* orthorhombic WSTe (Pmma, no. 51), freestanding sheet, thickness 1 layer: r2SCAN+D3(BJ) theoretical bandgap 1.35 eV
* hexagonal Sc<sub>2</sub>SeS (P6<sub>3</sub>/mmc, no. 194), (11-20) slab, 9.2 Å thick: SCAN+rVV10 work function φ 3.01 eV
* SbPbF7 (P-1), Sn substituting for Pb, 1 in 4: DFT-HSE06 (remark: doubtful: it includes the strain energy of another functional's geometry) ΔE<sub>sub</sub> 0.52 eV
* orthorhombic Cs<sub>2</sub>KRbMg<sub>2</sub>Cd<sub>2</sub>Sb<sub>4</sub> (Fmm2, no. 42): DFT-HSE06 alloy formation enthalpy from the Pmm2 parent compounds CsRbMgCdSb<sub>2</sub> and CsKMgCdSb<sub>2</sub> -0.025 meV/atom, hole conductivity effective mass (directional harmonic mean) 0.398 mₑ
* Ti2NbAl5 (I4/mmm): DFT-PBEsol formation energy -0.40 eV per atom
* hexagonal Ta<sub>2</sub>MoCrN<sub>4</sub> (P-6m2, no. 187), (11-20) slab, 5.7 Å thick: DFT-r2SCAN work function φ 3.91 eV
* HfTa2Nb3N6 (P-6m2), Zr substituting for Ta, 1 in 8: DFT-r2SCAN cell length a 2.996 angstrom, cell parameter along the c axis 16.71 angstrom, mean distance between the dopant and its 6 nearest neighbours 2.251 angstrom, ΔV/V (per-atom volumes) 0.491 %
* W5MoIr5Cu (Pm): HSEsol D(E) averaged from about 0.4 eV below to about 0.4 eV above E<sub>F</sub> 0.458 states/eV per atom